Calculated properties

| crystal | case | functional | remark | result |
|---|---|---|---|---|
| reaction [Cr(NH₃)(H₂O)₅]³⁺ ⇌ [Cr(NH₃)(OH)(H₂O)₄]²⁺ + H⁺ in aqueous solution | - | PBE0-D3(BJ)/SMD//B3LYP-D4 with 12 explicit outer waters | the same calculation in ωB97M-V/SMD missed its lab check; the method's mean absolute error on like measurements is 2.2 log units | pKa (25 °C) 1.2 |
| loss of H⁺ from [Ni(HSO₄)(H₂O)₅]⁺ to give [Ni(SO₄)(H₂O)₅] in water | ligand, in any protonation state: sulfate | ωB97M-V/SMD//B3LYP-D4 with no outer waters and a literature proton hydration energy | this method missed its lab check; the method's mean absolute error on like measurements is 4.1 log units | pKa (25 °C) -3.7; standard free energy of reaction (ΔG°_r, 25 °C) -21.2 kJ/mol |
| the aqueous equilibrium [Fe(H3SiO4)(H2O)5]²⁺ ⇌ [Fe(H3SiO4)(OH)(H2O)4]⁺ + H⁺ | ligand, in any protonation state: silicate | r2SCAN-D4/SMD//B3LYP-D4 with 12 explicit outer waters | the same calculation in ωB97M-V/SMD missed its lab check; the method's mean absolute error on like measurements is 2.6 log units | pKa (25 °C) 2.8 |
| formation of [Sn(C₃H₄N₂)(OH)(H₂O)]⁺(aq) from [Sn(C₃H₄N₂)(H₂O)₃]²⁺(aq) with release of H⁺ and H₂O into solution | ligand, in any protonation state: imidazole | DLPNO-CCSD(T)/CBS//B3LYP-D4 plus ωB97M-V/SMD solvation with no outer waters and a literature proton hydration energy | the same calculation in ωB97M-V/SMD missed its lab check; the method's mean absolute error on like measurements is 4.4 log units | pKa (25 °C) -0.7 |
| the aqueous equilibrium [Ga(H2O)6]³⁺ ⇌ [Ga(OH)(H2O)5]²⁺ + H⁺ | - | DLPNO-CCSD(T)/CBS//B3LYP-D4 plus ωB97M-V/SMD solvation with no outer waters and a literature proton hydration energy | the same calculation in ωB97M-V/SMD missed its lab check; the method's mean absolute error on like measurements is 4.4 log units | pKa (25 °C) -3.9 |
| the aqueous equilibrium [Zn(C2H7O7P2)(H2O)4]⁺ ⇌ [Zn(C2H6O7P2)(H2O)4] + H⁺ | ligand, in any protonation state: 1-hydroxyethane-1,1-diphosphonate | LC-ωPBE-D3(BJ)/SMD//B3LYP-D4 with no outer waters and a literature proton hydration energy | the same calculation in ωB97M-V/SMD missed its lab check; the method's mean absolute error on like measurements is 4.1 log units | pKa (25 °C) 0.4 |
| the aqueous equilibrium [MoOCl(OH)2(H2O)2] ⇌ [MoOCl(OH)3(H2O)]⁻ + H⁺ | - | r2SCAN-D4/SMD//B3LYP-D4 with no outer waters and a literature proton hydration energy | the same calculation in ωB97M-V/SMD missed its lab check; the method's mean absolute error on like measurements is 4.0 log units | pKa (25 °C) 3.2 |
| H⁺ release from C₃H₄O₄ forming C₃H₃O₄⁻ in aqueous medium | ligand, in any protonation state: malonate | PBE0-D3(BJ)/SMD//B3LYP-D4 with 12 explicit outer waters | the method's mean absolute error on like measurements is 1.6 log units; a structure keeps a stray imaginary mode | pKa (25 °C) 1.2 |